First-principles data

MgTiNb2O8 (C2, #5) by PBEsol+U => calculated maximum bandgap in the neighbourhood of the Fermi energy 2.752 eV, calculated gap between the highest occupied and lowest unoccupied levels 2.752 eV
SiWO5 (C2/c, #15), Sb(Si), substituted fraction x = 1/4 by DFT-HSE06 => calculated maximum bandgap in the neighbourhood of the Fermi energy 2.843 eV, calculated gap between the highest occupied and lowest unoccupied levels 0.766 eV, total spin moment per cell 1 μ_B, largest local magnetic moment (spin contribution) 0.274 μ_B
SrMnTeO6 (P312), neutral O interstitial, 27-atom cell by r2SCAN0 => calculated maximum bandgap in the neighbourhood of the Fermi energy 3.865 eV, calculated gap between the highest occupied and lowest unoccupied levels 3.865 eV, total spin moment per cell 9 μ_B, largest local magnetic moment (spin contribution) 2.804 μ_B
aluminium nitride (P42/mnm, #136) by GW (G0W0@PBEsol) => calculated maximum bandgap in the neighbourhood of the Fermi energy 5.305 eV, calculated gap between the highest occupied and lowest unoccupied levels 5.305 eV; vs experiment: AlN (P63mc): band gap 6.0 eV (direct)
K3NaFe2O8 (P-3m1, #164), Rh(Fe), substituted fraction x = 1/6 by DFT-HSE06 (remark: doubtful: the run may have ended in a false, metastable or unconverged electronic or spin state) => calculated maximum bandgap in the neighbourhood of the Fermi energy 1.632 eV, calculated gap between the highest occupied and lowest unoccupied levels 1.632 eV, total spin moment per cell 9 μ_B
lutetium oxide bromide, Te(Br) in a sheet, 12.5% Te doping by HSE12s => calculated maximum bandgap in the neighbourhood of the Fermi energy 2.499 eV, calculated gap between the highest occupied and lowest unoccupied levels 0.000 eV
KYIn2Cl6 (R3, #146), neutral V(Cl) (site 2 of 2), cell size N_atoms = 30 by DFT-HSE06 => calculated maximum bandgap in the neighbourhood of the Fermi energy 2.277 eV, calculated gap between the highest occupied and lowest unoccupied levels 1.116 eV, total spin moment per cell 1 μ_B, largest local magnetic moment (spin contribution) 0.130 μ_B
BaMg2Sb2 (I4/mmm), neutral Ba vacancy, 45-atom cell by DFT-HSE06 => calculated maximum bandgap in the neighbourhood of the Fermi energy 0.702 eV
Rb2KTlI4 (P2/m), neutral K-on-Rb antisite (site 1 of 2), 32-atom cell by DD-r2SCANH => calculated maximum bandgap in the neighbourhood of the Fermi energy 5.529 eV, calculated gap between the highest occupied and lowest unoccupied levels 5.529 eV
HgGa4P4Se (Cm, #8), As(P) (site 1 of 4), substituted fraction x = 1/12 by SG4 => calculated maximum bandgap in the neighbourhood of the Fermi energy 0.747 eV, calculated gap between the highest occupied and lowest unoccupied levels 0.747 eV
Rb2Zn3O4 (C2/c, #15), neutral V(Zn) (site 1 of 2), cell size N_atoms = 36 by DD-PBE0 => calculated maximum bandgap in the neighbourhood of the Fermi energy 2.753 eV, calculated gap between the highest occupied and lowest unoccupied levels 1.229 eV, total spin moment per cell 2 μ_B, largest local magnetic moment (spin contribution) 0.526 μ_B
K2NaTa3O9 (P-3m1), neutral Ta vacancy (site 1 of 2), 45-atom cell by r2SCAN0 => calculated maximum bandgap in the neighbourhood of the Fermi energy 2.501 eV, total spin moment per cell 1 μ_B, largest local magnetic moment (spin contribution) 0.155 μ_B
bromine(I) chloride (Cmcm, #63) by evGW@r2SCAN => calculated maximum bandgap in the neighbourhood of the Fermi energy 4.631 eV, calculated gap between the highest occupied and lowest unoccupied levels 4.631 eV
LN-type zinc tin trioxide, H(O), substituted fraction x = 1/24 by DFT-r2SCAN => calculated maximum bandgap in the neighbourhood of the Fermi energy 2.231 eV, calculated gap between the highest occupied and lowest unoccupied levels 0.000 eV; vs experiment: undoped ZnSnO3 (R3c): band gap 3.4 eV
α-cristobalite silicon(IV) oxide (P41212, #92), Fe(Si), 25% Fe doping by DSH (remark: doubtful) => calculated maximum bandgap in the neighbourhood of the Fermi energy 5.064 eV; vs experiment: undoped SiO2 (hexagonal, P3121): band gap 8.9 eV (direct)
Al6AsSb5 (Pmm2, #25) by DD-RSH-CAM => calculated maximum bandgap in the neighbourhood of the Fermi energy 1.522 eV, calculated gap between the highest occupied and lowest unoccupied levels 1.522 eV
BeHgZnS3 (Imm2, #44), Sb(S) (next to 2 Be), substituted fraction x = 1/15 by PBEsol0 (remark: doubtful) => calculated maximum bandgap in the neighbourhood of the Fermi energy 1.373 eV
InHS (P-1) by DD-PBE0 => calculated maximum bandgap in the neighbourhood of the Fermi energy 3.007 eV, calculated gap between the highest occupied and lowest unoccupied levels 3.007 eV
MgAgCl3 (P21/m, #11), neutral V(Cl) (next to 3 Mg), cell size N_atoms = 40 by DFT-HSE06 (remark: doubtful: a missing or small moment may come from starting with too little spin, or none) => calculated maximum bandgap in the neighbourhood of the Fermi energy 3.894 eV, calculated gap between the highest occupied and lowest unoccupied levels 0.000 eV
RaSr2S3 (P-3m1, #164), neutral Sr(Ra), cell size N_atoms = 24 by DFT-HSE06 => calculated maximum bandgap in the neighbourhood of the Fermi energy 3.337 eV, calculated gap between the highest occupied and lowest unoccupied levels 3.337 eV
Si6CGe5 (P1, #1), neutral C(Ge) (site 3 of 3), cell size N_atoms = 36 by DFT-HSE06 => calculated maximum bandgap in the neighbourhood of the Fermi energy 0.925 eV, calculated gap between the highest occupied and lowest unoccupied levels 0.925 eV
CaAl2S2Se2 (Cccm, #66), neutral V(Se), cell size N_atoms = 56 by CAM-B3LYP => calculated maximum bandgap in the neighbourhood of the Fermi energy 5.763 eV, calculated gap between the highest occupied and lowest unoccupied levels 5.763 eV
In2Ga2STe5 (Cm, #8), neutral V(In) (next to 1 S and 3 Te), cell size N_atoms = 30 by DFT-HSE06 => calculated maximum bandgap in the neighbourhood of the Fermi energy 0.834 eV, calculated gap between the highest occupied and lowest unoccupied levels 0.000 eV
phenacite-type trigermanium tetranitride, Ir(Ge), substituted fraction x = 1/18 by DFT-PBEsol (remark: doubtful) => calculated maximum bandgap in the neighbourhood of the Fermi energy 0.414 eV